Computed values

Q: What does DD-r2SCAN give for W on Al's site in α-Al2O3 (R-3c) (net spin 1 μB at charge -2 and 0 μB at charge -3) (remark: one charge is never the lowest (negative U); a lower state was found)?
A: The mass-weighted structural difference ΔQ = (Σ m$_i$ ΔR_i²)^½ between charge states -2 and -3 is 4.70 amu^½ Å and the largest atomic displacement between the -2 and -3 charge states is 0.64 Å.